DFT results

Co$_{2}$CaAsN [Cmcm, No. 63] | DFT (r2SCAN) | elastic tensor component C$_{11}$: 176 GPa | elastic tensor component C$_{12}$: 69.0 GPa | elastic tensor component C$_{13}$: 79.8 GPa | elastic tensor component C$_{22}$: 189 GPa | elastic tensor component C$_{23}$: 68.0 GPa | elastic tensor component C$_{33}$: 213 GPa
Ca-Zn-Al compound Ca$_{2}$ZnAl$_{2}$ [C2/m, No. 12] | DFT (r2SCAN) | EFG tensor eigenvalue V$_{zz}$ for Zn: 3.45 ×10²¹ V/m² | asymmetry parameter η of the Zn EFG tensor: 0.03 | magnitude of the Zn quadrupole coupling constant: 10.2 MHz | maximum zinc nuclear quadrupole resonance (NQR) frequency: 3.05 MHz
C27H28AsI2PPd [P1] | r²SCAN + spin-orbit coupling | valence-band spin-splitting energy: 19 meV | spin splitting of the conduction band: 13 meV
Tm-Pt-In compound TmPtIn [P-62m, No. 189] | DFT (r2SCAN) | average net Bader charge per Tm atom: 1.67 e | average net Bader charge per Pt atom: -1.79 e | average net Bader charge per In atom: 0.12 e